According to r2SCAN+rVV10, adsorbed O$_3$ on a dried amorphous SiO$_2$ surface having strained, exposed Si atoms and 1.4 free OH groups per nm² (molecular adsorbate, areal density 0.69 nm⁻²) (remark: one small patch, and a learned potential made the glass; the surface is metastable, as it has a lower form) has a minimum O-Si distance between adsorbate O and surface Si of 1.75 angstrom and a maximum change in O–O bond length upon adsorption of 0.200 angstrom.
At the r2SCAN-D4//ωB97X-D3(BJ) level, the H-loss channel forming SiHBr$_2$⁻ in DEA to gaseous SiH$_2$Br$_2$ (remark: not checked against measurements) shows a 0 K thermochemical threshold energy of 1.23 eV.
According to LAK on r2SCAN geometries, a Ga atom (bonded to 5 O at 1.86 to 2.06 Å) in Ga-Zn-O in the amorphous phase (Ga:Zn at. ratio 5:1) (quenched structure 2, no defects) (remark: such values missed their lab check; a learned potential made the glass) has a gallium-71 quadrupolar coupling C_Q of -17.3 MHz.
At the DD-RSH-CAM level, vanadium on a lattice site in carbon (space group Fd-3m) (remark: this method missed its lab check on levels) shows a 300 K emission peak width (FWHM) for capture of a VBM hole by the -1 charge state of 0.23 eV.
At the LAK on r2SCAN geometries level, an In atom (bonded to 5 O; 3.48 Å from the defect) at an O vacancy (charge +2; the missing O was bonded to 3 In and 1 Ga; nearest metals Ga at 2.1 Å, In at 2.5 Å, In at 2.5 Å, In at 2.6 Å and Zn at 2.8 Å) in amorphous In-Ga-Zn-O (In:Ga:Zn = 4:1:1) (remark: such values missed their lab check, which had only other elements; a learned potential made the glass; the sign means little, as η is near 1) shows a C_Q(¹¹⁵In) of -191 MHz.
According to HSE06-D3(BJ)//r2SCAN+rVV10, the reaction O-H* + O-AlCl2* → (O)2AlCl* + HCl (later ligand exchange; following O-H* + AlCl3 → O-AlCl2* + HCl; the grafted Al is bonded to one O and one OH of the surface) on amorphous InGaZnO$_4$ with 6.9 OH/nm² (A = 1.16 nm² per surface cell) (remark: not checked against measurements; may be largely strain; one patch of a glass that a learned potential made; other bonds change too) has an overall reaction energy, products separated of 1.81 eV.
At the transition-state theory on PBE0-D3(BJ) on r2SCAN+rVV10 geometries level, one NH3 molecule in porous organosilicate glass (SiCOH) with two methyl groups to three Si (modelled as Si27C18O45H54) (remark: not checked against measurements; the glass is a bond-switching model; uncertain by an order of magnitude or more; a real film may be far more permeable; in some cells what the saddle joins is unconfirmed, or one of the path's saddles is unconfirmed, so the barrier may be too low, or a lower path may be missing, or the top is approximate, as no saddle converged) shows a log10 P (P in mol m⁻¹ s⁻¹ Pa⁻¹, dilute gas, 25 °C, median of 5 cells) of -11.1, a log10 P (P in mol m⁻¹ s⁻¹ Pa⁻¹, dilute gas, 200 °C, median of 5 cells) of -12.1 and a log10 P (P in mol m⁻¹ s⁻¹ Pa⁻¹, dilute gas, 400 °C, median of 5 cells) of -12.5.
According to optB88-vdW//PBE0-D3(BJ), the gas-phase reaction Al(dmap)(CH3)2 → Al(CH3)2 + dmap (dmap: 1-dimethylamino-2-propoxide) (remark: not checked against measurements) has a ΔH$_{rxn}$ at 298 K of 509.7 kJ mol⁻¹.
According to HSE06 hybrid DFT, a Si atom (bonded to 3 O at 1.53 to 1.55 Å; 2.6 Å from the defect's centre; 5.2 Å into the amorphous SiO2 from the interface) at an O vacancy (charge +2; 5.9 Å into the amorphous SiO2 from the interface) in a stack of amorphous Al$_2$O$_3$ film on amorphous SiO$_2$ (remark: one small model of the interface) has a ground-state Si partial charge from intrinsic atomic orbitals of 1.95 e.
At the HSE06-D3(BJ)//r2SCAN+rVV10 level, the reaction O-H* + MoO2Cl2 → O-MoO2Cl* + HCl at a full inhibitor layer of hexanethiol (bound by HexSH + OH* → C6H13S* + H2O; 4.5 per nm²), less one molecule per cell, on amorphous Al2O3 with 7.2 OH per nm² (1.11 nm² cell) (remark: not checked against measurements; from a constrained structure, not a true saddle; one patch of a glass that a learned potential made; the slab has a lower form) shows a TS energy relative to separated reactants of 0.24 eV and an E$_{TS}$ − E$_{IS}$, with the adsorbed state as initial state (IS) of 0.90 eV.
According to rev-vdW-DF2, IrF on O-precovered Ir(111) (7.8 O/nm²) (in-plane cell area 1.03 nm²) has a minimum Ir-Ir bond length between adsorbate and surface of 2.52 angstrom and an Ir–F bond length in the adsorbate of 1.88 angstrom.
According to r2SCAN+rVV10, the polar Pca2₁ phase of Hf$_{0.5}$Zr$_{0.5}$O$_2$ with 12.5 cat.% La and compensating vacancies on 3.12% of O sites (zero stress, one Hf$_{14}$Zr$_{14}$La$_4$O$_{62}$ special quasirandom structure (SQS)) has a La effective coordination number of 7.1, a mean bond length around La of 2.430 angstrom, a Hf effective coordination number of 6.6, a mean bond length around Hf of 2.131 angstrom, a Zr effective coordination number of 6.2 and a mean bond length around Zr of 2.131 angstrom.
According to r2SCAN+rVV10, one Zn atom on suspended single-layer h-BN with a double vacancy (adatom at its binding site) has a net atomic charge of Zn from Bader analysis of 0.74 e, a μ_Zn (Hirshfeld) of 0.00 μ_B, a total magnetization of 0 μ_B, a minimum Zn–N distance of 1.85 angstrom and a minimum Zn–B distance of 2.09 angstrom.
At the r2SCAN+rVV10 on rescaled rev-vdW-DF2 geometries level, O in place of one Al atom 5.5 Å below the Al-terminated γ-TiAl(110) surface (indices of the four-atom cell, O relaxes off the site) (remark: the same calculation in rev-vdW-DF2 missed its lab check on pure metals; the slab may have a lower magnetic state) shows an incorporation energy of O in place of Al (vs. gaseous H$_2$O less H$_2$ for O, crystalline Al for the removed atom) of 0.47 eV.
According to ωB97M-V//ωB97X-D3(BJ), e + IrO$_2$I$_2$ → I + IrO$_2$I+ + 2e (dissociative ionization, gas phase) (remark: not checked against measurements) has a 0 K thermochemical threshold energy of 10.21 eV.
At the r2SCAN+rVV10 level, HfCp2Me2 adsorbed on bare β-Mo2N(001) (molecular adsorbate, areal density 0.69 nm⁻²) (remark: partly dissociated, with a bond stretched by over 18%; the surface is metastable, as it has a lower form) shows an E$_{def}$,surf of 0.96 eV, a distortion energy of the adsorbate, E$_{dist}$,ads of 6.80 eV, an interaction energy of the deformed adsorbate and surface of -10.29 eV and an E$_{ads}$,nl (nonlocal dispersion part of the adsorption energy) of -1.29 eV.